First-principles data

- La4NS3Cl3 (P6_3mc), neutral vacant N site (Va_N), under nitrogen-rich conditions: r2SCAN formation energy before relaxation 4.63 eV, ΔM_net 1 Bohr magnetons
- Ni2ZrSb(10-10) surface (P6_3/mmc), top layer half a layer of Sb, then Ni2Zr: r2SCAN outward shift δz of outer Sb atoms with respect to mid-slab -0.04 Å
- ZnSn0.875Ge0.125P2 (I-42d), random mixed crystal: HSE06 calculated E_gap 1.69 eV
- hafnia, migration of the H interstitial, polar orthorhombic, q = -1: RPA+ on HSE06's orbitals (remark: this method missed its lab check) barrier height for migration in the [1 0 0] direction 0.78 eV
- Rh3ZnIn3(01-12) surface (R-3m), top layer half a layer of RhZnIn, then Rh2In2: r2SCAN surface energy σ 1.30 J/m2
- BiCdS2Br (C2/m), Cd-site Fe (Fe_Cd), Wyckoff site 2a, x = 0, y = 0, z = 0: DD-RSH-CAM charge-state transition level (1+/4+) referenced to the VBM 0.32 eV, charge-state transition level (1+/4+) under the CBM 2.54 eV, charge-state transition level (0/1+) referenced to the VBM 1.01 eV, charge-state transition level (0/1+) under the CBM 1.85 eV
- CsCl-type VTc(111) surface, top layer half a layer of Tc, then V: r2SCAN isotropic surface stress f (tensile positive) 2.1 N/m
- ordered Mg0.2Cd0.8S (R3m), H interstitial (H_i), growth conditions most conducive to defect formation: r²SCAN+rVV10 with HSE06 band edges E_form at the VBM (q = +1) 0.21 eV, E_form at the VBM (q = -1) 3.86 eV
- zinc sulphide, migration of the Ru interstitial, zinc-blende, q = 0, unpaired electrons: 2: r2SCAN (remark: this method missed its lab check) three-dimensional diffusion barrier 0.65 eV
- CuC4N2H4Cl2 (C2/m), (001) surface, ending in Cl over 2 H: r²SCAN+rVV10 local moment on the copper atoms nearest the surface 0.59 Bohr magnetons
- L10 VIr (P4/mmm), (100) surface, ending in V over Ir: r2SCAN WF 3.83 eV
- Cu2GaAlSe2S2 (C2), Se-site N (N_Se): r²SCAN with HSE06 band edges (remark: further charges may be stable) charge-state transition level (1−/0) referenced to the VBM 0.45 eV, charge-state transition level (1−/0) under the CBM 1.72 eV